DFT results

| crystal | system | functional | remark | result |
|---|---|---|---|---|
| reaction Ru(dmbd)(CO)3* → Ru(CH3C(CH2)C(CH2)CH2)(CO)3* + H* on Ru(10-15) precovered with 1.2 dmbd per nm² | 1.69 nm² cell, dmbd: 2,3-dimethylbutadiene | r2SCAN+rVV10//rev-vdW-DF2 | the same calculation in rev-vdW-DF2 missed its lab check on clean surfaces' barriers | energy of the transition state relative to the gas-phase reactant -4.12 eV |
| Si-I | interstitial Mg (Mg_i), charge +1, spin 1/2, about Td symmetry, nucleus: Si with 4 Si at 2.35 to 2.36 Å, 7.09 Å from the atom with the most spin, mean of 12 alike | HSE | probably depends on the cell's size; sensitive to the k-mesh; the isotropic part lacks core polarization | principal ²⁹Si hyperfine value (smallest in size) -1.91 MHz; principal ²⁹Si hyperfine value (middle in size) -2.04 MHz; principal ²⁹Si hyperfine value (largest in size) -2.71 MHz |
| HfO2 (polar orthorhombic, No. 29) doped with Sr and Ta on 3.12% and 6.25% of the cation sites respectively | 0 GPa, Hf29Ta2SrO64 quasirandom supercell, single configuration | r2SCAN+rVV10 | not checked against measurements | mean optical permittivity 4.77 |
| B_Si close to the HfO2–Si(001) interface | 0.0 Å from the upper (001) face of Si, interface 1, into amorphous HfO2 | r²SCAN | one site in one model; a metastable level in HSE06; the same calculation in HSE06 missed its lab check | transition level above valence band of Si (0/-1) 0.23 eV |
| amorphous Ga-Zn oxide (Ga:Zn = 1:5) | H atom (neighbours Zn at 1.78 Å (which has 3 O), Zn at 1.79 Å (3 O), Zn at 1.92 Å (3 O); nearest O at 2.92 and 2.93 Å) at an O vacancy holding two H (charge 0; as two H on metals; the missing O was bonded to 4 Zn; nearest metals Zn at 1.6 Å, Zn at 2.1 Å, Zn at 2.1 Å, Zn at 2.7 Å and Zn at 3.5 Å) | HSE06 on r2SCAN geometries | such values missed their lab check, which had only other elements; a learned potential made the glass; includes a lasting rearrangement of the glass | quadrupole coupling C_Q of ²H -0.042 MHz; field-gradient asymmetry η 0.67 |
| gas-phase reaction HfH(CH3O)3 + H2 → HfH2(CH3O)2 + CH3OH | - | ωB97X-D3(BJ) | - | reaction entropy at 298 K and 1 bar 52.6 J/(mol K); zero-point contribution to the reaction enthalpy 14.9 kJ/mol |
| SiH3Cl* → SiH3* + Cl* elementary reaction on Si-terminated IrSi ((011) facet, axes b < a < c) with an Si precoverage of 7.6 per nm² | 1.57 nm² surface supercell | RPBE//rev-vdW-DF2 | not checked against measurements; the surface itself rearranges | reaction energy (each species adsorbed separately) -0.95 eV |
| OH-terminated α-cristobalite SiO2(101) with 4.9 single Si-OH groups per nm² | band of the Si-O stretch of OH bonded to Mo and Si (mixed with the bend of OH bonded to Si; motion of the slab's own bonds; 2 modes per cell) at the reacting site after the step Mo(CO)6 → Mo(CO)5* + CO, 1.6 nm² supercell | GGA-PBEsol | the product may have lower forms | mean length of the stretching bonds 1.661 Å |